Calculated properties

* Sr2VSnS6 in P-3m1, at 3 GPa: DFT-PBE magnetic moment 0.10 μB/atom
* trigonal MgCoO₂ in P3m1: rigid-ion Morse (force field) (remark: without LO-TO splitting) highest zone-center phonon 609 cm-1